Computed values

| compound | space group | case | theory | remark | result |
|---|---|---|---|---|---|
| indium monophosphide (InP) | - | C incorporated on the In sublattice | DD-RSH-CAM | unreliable, as a larger cell changes the relaxation energy greatly; this method missed its lab check on levels | average phonon energy ⟨ħω⟩ for hole trapping at a defect of charge 0 19 meV |
| wurtzite cadmium(II) selenide | - | As incorporated on the Se sublattice | DD-RSH-CAM | unreliable, as a larger cell changes the relaxation energy greatly; this method missed its lab check on levels | mean phonon energy of the q → q − 1 electron-capture transition with q = 0 19 meV |
| tetragonal GeSi3 | No. 115 | Ta incorporated on the Si sublattice, ordered alloy, 2g site coordinated by 2 Si and 2 Ge, mean distance 2.38 Å | DD-RSH-CAM | a charge may not be stable; unreliable, as a larger cell changes the relaxation energy greatly; this method missed its lab check on levels | average phonon energy ⟨ħω⟩ for hole trapping at a defect of charge 0 15 meV |
| 3R-MoS2 | R3m | Cl on S's site, on the 3a site with 3 Mo neighbours at a mean 2.40 Å | HSE06 | unreliable, as a larger cell changes the relaxation energy greatly; this method missed its lab check on levels | average phonon energy ⟨ħω⟩ for hole trapping at a defect of charge 0 32 meV |
| diamond cubic Si | Fd-3m | Cr on Si's site | HSE06 | may be too deep; unreliable, as a larger cell changes the relaxation energy greatly; this method missed its lab check on levels | average phonon energy ⟨ħω⟩ for hole trapping at a defect of charge -1 32 meV |
| zinc blende GeSi | No. 216 | Ta incorporated on the Ge sublattice | DD-RSH-CAM | unreliable, as a larger cell changes the relaxation energy greatly | mean phonon energy of the q → q − 1 electron-capture transition with q = 0 30 meV |
| zinc blende boron monophosphide | No. 216 | Cl incorporated on the P sublattice | r²SCAN with HSE06 band edges | unreliable, as a larger cell changes the relaxation energy greatly | mean phonon energy of the q → q − 1 electron-capture transition with q = +2 58 meV |
| diamond-cubic Ge | Fd-3m | Sr on Ge's site | DD-RSH-CAM | an unsure finite-size correction; not converged with the cell's size; a charge may not be stable; unreliable, as a larger cell changes the relaxation energy greatly; this method missed its lab check on levels | mean phonon energy of the q → q − 1 electron-capture transition with q = -1 15 meV |